* Rh4YCe3P4 (C2): DFT-r2SCAN D_calc 7.615 g cm⁻³, average distance from each atom to its closest neighbor 2.573 Å, unit-cell edge length a 5.624 Å, b-axis lattice constant 14.41 Å, c 5.623 Å, conventional unit-cell parameter β 90.28 degrees
* Pd2Au2Cu (C2/m), (110) surface, 10.6 Å film: DFT-r2SCAN surface energy 1.54 J/m²
* InPd2(100) slab (Pnma), 11.3 Å thick layer: DFT-r2SCAN calculated E_gap 0.00 eV
* Al8CuWTi2 (Amm2), substitutional Hg on the Al site (Hg_Al) (next to 6 Al, 2 Cu, 2 Ti and 2 W), 1 in every 24 substituted: BEEF-vdW average DOS within approximately ±0.4 eV of the Fermi level 0.427 states/eV per atom
* LiRbTe (P4/nmm), neutral interstitial H atom (H_i), 48-atom simulation cell: DFT-r2SCAN calculated maximum gap around the Fermi energy 2.254 eV, calculated energy gap between occupied and unoccupied states 0.608 eV
* Y2SiSe(101) slab (I41/amd), 10.3 Å thick layer: r2SCAN+SOC average DOS within approximately ±0.2 eV of the Fermi level 0.101 states/eV per atom
* Bi4AgPd3Sr2 (P-4m2), neutral Pd vacancy (V_Pd) (5-fold site), 30-atom simulation cell: r2SCAN+D3(BJ)-ATM+SOC average DOS within approximately ±0.4 eV of the Fermi level 0.451 states/eV per atom
* RhLa2As2(10-10) slab (P63/mmc), 11.0 Å thick layer: DFT-PBEsol surface energy 1.29 J/m²
* In2ZnGeO6 (C2/m), neutral Ge-on-In antisite defect (Ge_In), relative to the pure elements, supercell of 40 atoms: DFT-HSE06 (remark: doubtful: it includes the strain energy of another functional's geometry) energy of formation 1.74 eV
* Ru4NbHf5(101) slab (P4/mmm), 12.6 Å thick layer: DFT-PBEsol average DOS within approximately ±0.2 eV of the Fermi level 0.602 states/eV per atom
* MgHfTiAg (Cmm2): MACE-MPA-0 (machine-learned potential) bulk elastic modulus 82 GPa
* In5P3As2 (R-3m): DFT-PBEsol (remark: without LO-TO splitting) highest Γ-point phonon frequency 241 cm⁻¹
* RuO2 (C2/m), (100) surface, 20.7 Å film: r2SCAN+rVV10 electron work function 5.80 eV; vs lab value: RuO2 (P42/mnm): work function 4.9 eV
* Pt2SnSSe5 (P3m1), neutral Se-on-Pt antisite defect (Se_Pt) (next to 6 Se), 36-atom simulation cell: rVV10 average DOS within approximately ±0.4 eV of the Fermi level 0.208 states/eV per atom
* Al6Au3Co (P3m1), neutral Co-on-Au antisite defect (Co_Au) (next to 7 Al), relative to the pure elements, supercell of 40 atoms: OFR2 (remark: doubtful: it includes the strain energy of another functional's geometry) energy of formation -0.73 eV
* IrTa(101) slab (I41/amd), 10.6 Å thick layer: DFT-r2SCAN average DOS within approximately ±0.2 eV of the Fermi level 0.720 states/eV per atom
* BaPdO3 (C2/m), (100) surface, 19.5 Å film: MS0 CBM depth below vacuum 1.76 eV
* Rh3NiCo4Ru4 (Fmm2): DFT-PBEsol D_calc 11.37 g cm⁻³, average distance from each atom to its closest neighbor 2.474 Å, unit-cell edge length a 5.218 Å, b-axis lattice constant 7.320 Å, c 15.41 Å, average distance from Ni to its 12 nearest neighbors 2.585 Å
* Ru2O5 (C2/c), substitutional S on the O site (S_O) (site 2 of 3), 1 in every 20 substituted: BLYP average DOS within approximately ±0.4 eV of the Fermi level 0.643 states/eV per atom
* ScFrSe2 (P63/mmc): DFT-PBEsol formation energy per atom -1.55 eV per atom
* K3AuSe2 (R-3c), neutral K vacancy, 24-atom cell: DFT-r2SCAN average outward displacement of the defect's nearest neighbors 0.160 Å, maximum host-atom displacement 0.244 Å
* HfSn3S4Se4 (Cm), sheet, 1 layer: HSE06+D3 average distance from each atom to its closest neighbor 2.571 Å, thickness d from the bottommost to the topmost atom 3.108 Å, unit-cell edge length a 6.457 Å, b-axis lattice constant 7.457 Å
* ZnFeLa2C (P4/mmm), substitutional Ga on the Zn site (Ga_Zn), 25% Ga doping: DFT-r2SCAN average DOS within approximately ±0.4 eV of the Fermi level 0.709 states/eV per atom, spin polarization near the Fermi level -12.64 %, total spin magnetic moment of the cell 4.249 Bohr magnetons, largest on-site spin moment 1.692 Bohr magnetons
* HfInCuSe4 (Imma), substitutional Mn on the Cu site (Mn_Cu), 1 in every 4 substituted: DFT-HSE06 (remark: doubtful: the moment doesn't fit the electron count, so bands are partly filled on this k-mesh) calculated maximum gap around the Fermi energy 0.779 eV, calculated energy gap between occupied and unoccupied states 0.000 eV, total spin magnetic moment of the cell 4.5 Bohr magnetons, largest on-site spin moment 4.452 Bohr magnetons
* Al2Ge2O7 (P21/c): DFT-HSE06 (remark: doubtful: it includes the strain energy of another functional's geometry) formation energy per atom -2.37 eV per atom
* ordered GaSe0.5S0.5, freestanding sheet: DFT-HSE06 unit-cell edge length a 3.687 Å, b-axis lattice constant 6.379 Å, thickness d from the bottommost to the topmost atom 4.839 Å
* Mg2MoInO6 (R3), Be substituting for Mg (site 1 of 2), 1 in 8: DFT-PBEsol calculated maximum gap around the Fermi energy 2.312 eV, calculated energy gap between occupied and unoccupied states 0.022 eV
* Ti5Ru4Rh (P4/mmm), (110) surface, 8.6 Å film: r2SCAN+rVV10 surface energy 2.86 J/m²
* GaCuZr (Imm2), neutral Cu-on-Ga antisite defect (Cu_Ga), relative to the pure elements, supercell of 24 atoms: rev-vdW-DF2 (remark: doubtful: it includes the strain energy of another functional's geometry) energy of formation 1.19 eV
* NaCoF3 (Pnma): HISS (remark: not the ground state) largest on-site spin moment 2.757 Bohr magnetons; vs lab value: ordered moment 3.4 μB (for Co, 4.2 K)
* Ru2MgB2 (P4/mbm), substitutional Cu on the Ru site (Cu_Ru), 1 in every 12 substituted: DFT-PBEsol average DOS within approximately ±0.4 eV of the Fermi level 0.337 states/eV per atom
* Na2KPO3S (Cm), substitutional Sb on the S site (Sb_S), 1 in every 4 substituted: DFT-PBEsol total spin magnetic moment of the cell 1 Bohr magnetons, largest on-site spin moment 0.281 Bohr magnetons